* gaseous Nb(NtBu)F, name: (tert-butylimido)fluoroniobium: ωB97M-V//ωB97X-D3(BJ) (remark: a ground state's spin is unsure) weight of Nb-centered 4d orbitals in the relaxed anion's excess-electron orbital 71 %, weight of Nb-centered 5s orbitals in the relaxed anion's excess-electron orbital 20 %, residual weight of the relaxed anion's extra-electron orbital after projecting out the occupied free-atom shells 6 %, r_rms (added-electron orbital, anion at its optimized geometry) 1.6 Å
* gaseous NbF3Cl2, name: dichlorotrifluoroniobium: ωB97M-V//ωB97X-D3(BJ) weight of Nb-centered 4d orbitals in the relaxed anion's excess-electron orbital 67 %, weight of Cl-centered 3p orbitals in the relaxed anion's excess-electron orbital 17 %, weight of F-centered 2p orbitals in the relaxed anion's excess-electron orbital 9 %, residual weight of the relaxed anion's extra-electron orbital after projecting out the occupied free-atom shells 8 %, r_rms (added-electron orbital, anion at its optimized geometry) 1.5 Å
* gaseous NbMe5, name: pentamethylniobium: ωB97M-V//ωB97X-D3(BJ) weight of Nb-centered 4d orbitals in the relaxed anion's excess-electron orbital 88 %, weight of H-centered 1s orbitals in the relaxed anion's excess-electron orbital 9 %, r_rms (added-electron orbital, anion at its optimized geometry) 1.5 Å
* gaseous NbFCl4, name: tetrachlorofluoroniobium: ωB97M-V//ωB97X-D3(BJ) weight of Nb-centered 4d orbitals in the relaxed anion's excess-electron orbital 66 %, weight of Cl-centered 3p orbitals in the relaxed anion's excess-electron orbital 28 %, residual weight of the relaxed anion's extra-electron orbital after projecting out the occupied free-atom shells 7 %, r_rms (added-electron orbital, anion at its optimized geometry) 1.7 Å
* gaseous NbOBr3, name: tribromooxoniobium: ωB97M-V//ωB97X-D3(BJ) weight of Nb-centered 4d orbitals in the relaxed anion's excess-electron orbital 69 %, weight of Br-centered 4p orbitals in the relaxed anion's excess-electron orbital 24 %, residual weight of the relaxed anion's extra-electron orbital after projecting out the occupied free-atom shells 6 %, r_rms (added-electron orbital, anion at its optimized geometry) 1.7 Å
* gaseous NbF5(PH3), name: pentafluoro(phosphine)niobium: ωB97M-V//ωB97X-D3(BJ) weight of Nb-centered 4d orbitals in the relaxed anion's excess-electron orbital 68 %, weight of F-centered 2p orbitals in the relaxed anion's excess-electron orbital 20 %, residual weight of the relaxed anion's extra-electron orbital after projecting out the occupied free-atom shells 9 %, r_rms (added-electron orbital, anion at its optimized geometry) 1.4 Å
* gaseous NbF2Cl2, name: dichlorodifluoroniobium: ωB97M-V//ωB97X-D3(BJ) (remark: a ground state's spin is unsure) weight of Nb-centered 4d orbitals in the relaxed anion's excess-electron orbital 72 %, weight of Cl-centered 3p orbitals in the relaxed anion's excess-electron orbital 11 %, weight of F-centered 2p orbitals in the relaxed anion's excess-electron orbital 9 %, residual weight of the relaxed anion's extra-electron orbital after projecting out the occupied free-atom shells 8 %, r_rms (added-electron orbital, anion at its optimized geometry) 1.4 Å
* gaseous Nb(NtBu)(NEt2)2, name: (tert-butylimido)bis(diethylamido)niobium: ωB97M-V//ωB97X-D3(BJ) weight of Nb-centered 4d orbitals in the relaxed anion's excess-electron orbital 64 %, weight of Nb-centered 5s orbitals in the relaxed anion's excess-electron orbital 32 %, r_rms (added-electron orbital, anion at its optimized geometry) 1.9 Å